Computed values

Crystal; Space group; Theory; Result
HfZr2As2; P4/mbm; DFT (r2SCAN); "magnitude of the Zr quadrupole coupling constant 17.5 MHz; frequency of the uppermost Zr NQR line 4.93 MHz; Vzz at the As nucleus 3.75 ×10²¹ V/m²; asymmetry parameter of the electric field gradient at As 0.41; magnitude of the As quadrupole coupling constant 28.2 MHz; frequency of the uppermost As NQR line 14.5 MHz"
triclinic Zn₂MgBi₃O₈; P1̄, #2; DFT (r2SCAN); "magnitude of the Zn quadrupole coupling constant 21.9 MHz; frequency of the uppermost Zn NQR line 6.09 MHz"
monoclinic Pt₈Ge₂B; C2/m, #12; DFT (r2SCAN); "magnitude of the B quadrupole coupling constant 1.10 MHz; frequency of the uppermost B NQR line 0.608 MHz"
trigonal MnCu₂Cs₃Br₈; P3̄m1, #164; r2SCAN+U+rVV10; "magnitude of the Mn quadrupole coupling constant 4.20 MHz; frequency of the uppermost Mn NQR line 1.26 MHz"
hexagonal Gd₂RbCsS₄; P6̄m2, #187; r2SCAN+rVV10; "magnitude of the Rb quadrupole coupling constant 22.1 MHz; frequency of the uppermost Rb NQR line 11.0 MHz; Vzz at the Gd nucleus 5.20 ×10²¹ V/m²; asymmetry parameter of the electric field gradient at Gd 0.01; magnitude of the Gd quadrupole coupling constant 160 MHz; frequency of the uppermost Gd NQR line 79.8 MHz"
tetragonal RuCrVTa; P4mm, #99; DFT (r2SCAN); "magnitude of the V quadrupole coupling constant 1.11 MHz; frequency of the uppermost V NQR line 0.238 MHz; Vzz at the Cr nucleus 1.86 ×10²¹ V/m²; asymmetry parameter of the electric field gradient at Cr 0.00; magnitude of the Cr quadrupole coupling constant 6.74 MHz; frequency of the uppermost Cr NQR line 3.37 MHz"
rhombohedral Bi₃O₃S; R3̄, #148; DFT (r2SCAN); "magnitude of the O quadrupole coupling constant 3.78 MHz; frequency of the uppermost O NQR line 1.10 MHz; Vzz at the S nucleus 0.23 ×10²¹ V/m²; asymmetry parameter of the electric field gradient at S 0.00; magnitude of the S quadrupole coupling constant 0.394 MHz; frequency of the uppermost S NQR line 0.197 MHz"
monoclinic V₂NiSe₄S₂; C2/m, #12; r2SCAN+rVV10; "magnitude of the V quadrupole coupling constant 2.93 MHz; frequency of the uppermost V NQR line 0.610 MHz; Vzz at the S nucleus 4.34 ×10²¹ V/m²; asymmetry parameter of the electric field gradient at S 0.48; magnitude of the S quadrupole coupling constant 7.28 MHz; frequency of the uppermost S NQR line 3.77 MHz"
tetragonal In₃Pd₄Ti; P4/mmm, #123; DFT (r2SCAN); "magnitude of the Pd quadrupole coupling constant 29.4 MHz; frequency of the uppermost Pd NQR line 8.75 MHz"
tetragonal Pd₃RuLa₂As₄; P4̄m2, #115; DFT (r2SCAN); "magnitude of the Ru quadrupole coupling constant 72.5 MHz; frequency of the uppermost Ru NQR line 21.8 MHz"
NbBeSi; Pnma; DFT (r2SCAN); "magnitude of the Be quadrupole coupling constant 0.393 MHz; frequency of the uppermost Be NQR line 0.196 MHz; Vzz at the Si nucleus 2.52 ×10²¹ V/m²; asymmetry parameter of the electric field gradient at Si 0.17"
orthorhombic Al₂BaTe₄; Cccm, #66; r2SCAN+rVV10; "magnitude of the Al quadrupole coupling constant 1.12 MHz; frequency of the uppermost Al NQR line 0.330 MHz"
La2Ir5Ge4; Fmmm; DFT (r2SCAN); "magnitude of the Ge quadrupole coupling constant 44.0 MHz; frequency of the uppermost Ge NQR line 6.89 MHz"
tetragonal AlZn₃Ba₂Ge₄; P4̄m2, #115; DFT (r2SCAN); "magnitude of the Al quadrupole coupling constant 3.54 MHz; frequency of the uppermost Al NQR line 1.06 MHz"
tetragonal AlGa₄Au₃Sr₂; P4̄m2, #115; DFT (r2SCAN); "magnitude of the Al quadrupole coupling constant 6.09 MHz; frequency of the uppermost Al NQR line 1.83 MHz"
BaCa2Sn; Cmcm; DFT (r2SCAN); "magnitude of the Ca quadrupole coupling constant 0.507 MHz; frequency of the uppermost Ca NQR line 0.105 MHz; Vzz at the Sn nucleus -5.61 ×10²¹ V/m²; asymmetry parameter of the electric field gradient at Sn 0.22"